First-principles data

rhombohedral Tb7NiI12 (space group R-3, #148) by hybrid DFT (HSE06) (remark: 4f levels left out) → calculated min. direct gap 0.50 eV
triclinic C16H28N2O16S2 (space group P-1, #2) by hybrid DFT (HSE06) → calculated min. direct gap 4.13 eV, calculated SOC-corrected band gap 4.03 eV
Ca2AuP (space group R3m) by r²SCAN+rVV10 → calculated min. direct gap 0.72 eV, calculated SOC-corrected band gap 0.30 eV
tetragonal Tl2RuOF5 (space group I4mm, #107) by hybrid DFT (HSE06) → calculated min. direct gap 2.67 eV
rhombohedral Ag2Mn3Cl8 (space group R-3m, #166) by r²SCAN+U → calculated min. direct gap 3.45 eV
monoclinic Na5AlS4 (space group P2_1/m, #11) by hybrid DFT (HSE06) → calculated min. direct gap 3.84 eV, calculated SOC-corrected band gap 3.82 eV
Mg2VCl6 (space group C2/m) by hybrid DFT (HSE06) → calculated min. direct gap 4.62 eV
orthorhombic CsVO2(SO4) (space group Pbcm, #57) by hybrid DFT (HSE06) → calculated min. direct gap 3.34 eV, calculated SOC-corrected band gap 3.34 eV
triclinic C17H14O6 (space group P-1, #2) by r²SCAN+rVV10 → calculated min. direct gap 2.43 eV
monoclinic C4H10Cl2GaN (space group P2_1/c, #14) by hybrid DFT (HSE06) → calculated min. direct gap 6.18 eV, calculated SOC-corrected band gap 6.17 eV
K2Ir(IO3)6 (space group R-3) by hybrid DFT (HSE06) → calculated min. direct gap 1.79 eV
SmAgS2 (space group P43212) by hybrid DFT (HSE06) (remark: 4f levels left out) → calculated min. direct gap 2.80 eV
monoclinic KCuCo3O8 (space group C2/m, #12) by r²SCAN+U → calculated min. direct gap 0.99 eV
half-Heusler HoNiBi by hybrid DFT (HSE06) (remark: 4f levels left out) → calculated min. direct gap 1.11 eV
cubic potassium perchlorate (space group F-43m, #216) by hybrid DFT (HSE06) → calculated min. direct gap 7.14 eV, calculated SOC-corrected band gap 7.14 eV [experimental value: KClO4 (Pnma): band gap = 6.0 eV (approximate value)]
orthorhombic Ba3GaSb3 (space group Cmce, #64) by r²SCAN+rVV10 → calculated min. direct gap 0.40 eV, calculated SOC-corrected band gap 0.24 eV
cubic Pb2CrTaO6 (space group Fm-3m, #225) by hybrid DFT (HSE06) → calculated min. direct gap 3.65 eV, calculated SOC-corrected band gap 3.30 eV
monoclinic BaTmF5 (space group C2/c, #15) by hybrid DFT (HSE06) (remark: 4f levels left out) → calculated min. direct gap 9.66 eV
K3PaCl7 (space group Cm) by hybrid DFT (HSE06) → calculated min. direct gap 3.27 eV
barylite-1O (BaBe2Si2O7) by hybrid DFT (HSE06) → calculated min. direct gap 7.98 eV, calculated SOC-corrected band gap 7.64 eV
orthorhombic Tl2SnI4 (space group Cmmm, #65) by hybrid DFT (HSE06) → calculated min. direct gap 2.45 eV, calculated SOC-corrected band gap 2.05 eV, calculated minimum direct band gap with spin-orbit coupling 2.22 eV
pyroxene LiGe2VO6 by hybrid DFT (HSE06) → calculated min. direct gap 3.32 eV
tetragonal Fe9Se8 (space group P4mm, #99) by hybrid DFT (HSE06) → calculated min. direct gap 1.08 eV
tetragonal MnGaRuO6 (space group P4_2nm, #102) by hybrid DFT (HSE06) → calculated min. direct gap 1.15 eV